Simulation summary

BaLaTe2 (R-3m) | r2SCAN+rVV10 | volume 38 Å³ per atom
RbK2AsCl6 (R3) | r2SCAN+rVV10 | volume 31 Å³ per atom
CsPuVCl6 (P312, No. 149) | r2SCAN+U+rVV10 | volume 34 Å³ per atom
Ca2LaSc (P4mm, No. 99) | r2SCAN | volume 37 Å³ per atom
Mg2AgGa7 (P-4m2, No. 115) | r2SCAN | volume 19 Å³ per atom
Cs2WBr4Cl2 (C2/m, No. 12) | r2SCAN+U+rVV10 | volume 32 Å³ per atom
Tl3NiCl6 (P21/c, No. 14) | r2SCAN+U+rVV10 | volume 26 Å³ per atom
TiTaSe4 (P2/m, No. 10) | r2SCAN+rVV10 | volume 22 Å³ per atom